DFT results

With r2SCAN, we obtain for benitoite (TiBaSi3O9) a % change in a per 1% change in cell volume of 0.37 and a linear strain along c (%) per 1% increase in volume of 0.26.
Calculations on holes in Na2Ca2(CO3)3 (Amm2) with HSE06 with spin–orbit coupling yield a thermopower at 900 K for a doping level of 1e+18 cm⁻³ of 772 μV/K, a thermopower at 900 K for a doping level of 1e+19 cm⁻³ of 574 μV/K, a thermopower at 900 K for a doping level of 1e+20 cm⁻³ of 376 μV/K and a thermopower at 900 K for a doping level of 1e+21 cm⁻³ of 182 μV/K.
With r2SCAN+rVV10, we obtain for VLiCs2S4 (Fddd) (calculated at 300 K) a lattice thermal conductivity of 0.57 W m⁻¹ K⁻¹, an isotopically pure lattice thermal conductivity of 0.58 W m⁻¹ K⁻¹, a polycrystalline lattice thermal conductivity (100 nm grain size) of 0.50 W m⁻¹ K⁻¹, a thermal diffusivity of the lattice of 0.46 mm²/s, a ρc_v of 1.23 MJ/(m³ K) and a heat-capacity-weighted anharmonic linewidth-to-frequency ratio in percent of 4.5.
Calculations on Ge2V2O7 (C2/c) with r2SCAN+U yield a maximum phonon wavenumber of 947 cm-1, a frequency of the uppermost LO branch as q → 0 of 946 cm-1, a DOS-weighted average phonon frequency ω_av of 410 cm-1, a Debye temperature from the mean phonon frequency of 787 K, a maximum phonon gap width Δω_max of 105 cm-1 and a phonon zero-point energy E_ZP of 76.3 meV/atom.
Calculations on PbSnS3 (Pnma) with r2SCAN+rVV10 yield an rms vibrational amplitude of lead along a single axis at T = 298 K of 0.127 Å, an rms vibrational amplitude of tin along a single axis at T = 298 K of 0.098 Å and an rms vibrational amplitude of sulfur along a single axis at T = 298 K of 0.102 Å.
With HSE06, we obtain for CuY2RbS4 (Cmcm) an ε_inf of 5.33, a refractive index n of 2.31, a birefringence magnitude of 0.169, a sub-gap reflectivity R of 0.156 and an optical polarizability of 26.4 Å³ per formula unit.
Calculations on Cr2CaBa2O6 (I4/mmm) (calculated at 600 K) with r2SCAN+U yield a κ_L along a of 3.8 W m⁻¹ K⁻¹, a κ_L,b of 3.8 W m⁻¹ K⁻¹ and a lattice part of the thermal conductivity along c of 1.6 W m⁻¹ K⁻¹.
With HSE06 with spin–orbit coupling, we obtain for negative charge carriers (e⁻) in Sr6TeSe3S2 (C2/m) a (PF/τ)_max (300 K) of 10 ×10¹⁰ W/(m K² s), a (PF/τ)_max (600 K) of 28 ×10¹⁰ W/(m K² s) and a (PF/τ)_max (900 K) of 48 ×10¹⁰ W/(m K² s).
Calculations on germanium(II) oxide (GeO) (Pmn2_1) with r2SCAN+rVV10 yield a constant-volume specific heat (Cv, 298 K) of 0.463 J/(g K).
Calculations on Y-123 (Ba2YCu3O7) (Pmmm) with r2SCAN yield a F_vib(50 K) of 50 meV/atom, a F_vib(100 K) of 48 meV/atom, a F_vib(200 K) of 35 meV/atom, a F_vib(298 K) of 14 meV/atom, a F_vib(600 K) of -90 meV/atom and a F_vib(1000 K) of -286 meV/atom.
Calculations on CrAgO3F (C2/m) with r2SCAN yield a static dielectric constant κ of 6.9.
Calculations on ordered Cd0.5Zn0.5Se (P3m1) with r2SCAN+rVV10 and r2SCAN yield a Raman shift Δν̃ of the most intense peak of 151 cm-1, a strongest Raman peak area as % of total spectral area of 64, a Raman scattering efficiency of the most intense mode of 180 ×10⁻⁹ per cm per sr, a total Raman efficiency S_tot of 280 ×10⁻⁹ per cm per sr and an average electronic dielectric constant of 6.40.